| Crystal | Symmetry | Case | Method | Remark | ²⁹Si isotropic hyperfine coupling constant [MHz] | Anisotropic part b of the silicon-29 hyperfine interaction (where A∥ = a + 2b) [MHz] |
|---|---|---|---|---|---|---|
| 4H-SiC | P63mc | interstitial Pt, 4H polytype, charge -1, spin 1/2, about C1 symmetry, nucleus: Si with 2 C at 1.81 to 1.85 Å, 1 Pt at 2.13 Å and 2 Si at 2.54 to 2.57 Å, with the most spin | r2SCAN on HSE06 geometries | the isotropic part lacks core polarization | -335 | -42.1 |